With PET-OMat-S (machine-learned potential), we obtain for gold at the silver position (Au_Ag) (next to 7 Ag and 6 Cu) in orthorhombic Ag5Cu3 (space group No. 25) (1-in-20 replacement) a substitution energy of -0.4 eV.
Calculations on potassium at the calcium position (K_Ca) in tetragonal CaRu2P2 (space group No. 139) (1-in-5 replacement) with PET-OMat-S (machine-learned potential) yield a substitution energy of 2.0 eV.